With r²SCAN+rVV10, we obtain for C$_{7}$H$_{11}$N$_{3}$O$_{2}$S (#2) a mean Bader charge (C) of 0.38 e, a mean Bader charge (H) of 0.06 e, a mean Bader charge (O) of -0.52 e, a mean Bader charge (N) of -0.76 e and a mean Bader charge (S) of -0.02 e. Calculations on BaIn$_{2}$Sn$_{9}$ (#166) with DFT (r2SCAN) yield a mean Bader charge (Ba) of 1.31 e, a mean Bader charge (In) of 0.19 e and a mean Bader charge (Sn) of -0.19 e. Calculations on Rb$_{2}$Bi(ClO$_{4}$)$_{5}$ (#2) with DFT (r2SCAN) yield a mean Bader charge (Rb) of 0.94 e, a mean Bader charge (Bi) of 2.19 e, a mean Bader charge (Cl) of 3.31 e and a mean Bader charge (O) of -1.03 e. With DFT (r2SCAN), we obtain for NdMo$_{6}$S$_{8}$ (#148) a mean Bader charge (Nd) of 2.01 e, a mean Bader charge (Mo) of 0.99 e and a mean Bader charge (S) of -0.99 e. Calculations on Ca$_{2}$MgNpO$_{6}$ (#14) with r²SCAN+U yield a mean Bader charge (Ca) of 1.60 e, a mean Bader charge (Mg) of 1.76 e, a mean Bader charge (Np) of 2.76 e and a mean Bader charge (O) of -1.29 e. With DFT (r2SCAN), we obtain for Nb6WAl (Amm2) a mean Bader charge (Nb) of 0.19 e, a mean Bader charge (W) of -1.00 e and a mean Bader charge (Al) of -0.12 e. With DFT (r2SCAN), we obtain for Ir$_{4}$Zn (#87) a mean Bader charge (Ir) of -0.17 e and a mean Bader charge (Zn) of 0.67 e. With DFT (r2SCAN), we obtain for RBBF (#167) a mean Bader charge (Rb) of 0.92 e, a mean Bader charge (Be) of 1.77 e, a mean Bader charge (B) of 2.42 e, a mean Bader charge (O) of -1.69 e and a mean Bader charge (F) of -0.90 e.